{"compound": "gallium(III) nitride", "system": "+1.2% axial strain in the [11-20] direction", "method": "r2SCAN", "mean lateral strain ε_lat [%]": -0.297}
{"compound": "Pb2SnS2Te", "space_group": "#164", "system": "+1.2% axial strain in the [0001] direction", "method": "HSE06", "mean lateral strain ε_lat [%]": -0.381}